First-principles data

Within r2SCAN+rVV10, HfZrO4 (hafnium zirconate) (R-3m) is found to have a volume of 10.8 A^3/atom.
Sn2BiTaO6 (R-3) was studied in GGA-PBEsol, where its volume equals 14.4 A^3/atom.